Computed values

With PBEsol, we obtain for BaZnOS (barium zinc oxysulfide) [Cmcm, #63] (-2% uniaxial strain along [100]) an E_strained − E_unstrained of 2.776 meV per atom and a longitudinal stress in uniaxial tension (+) or compression (−) of -2.216 GPa.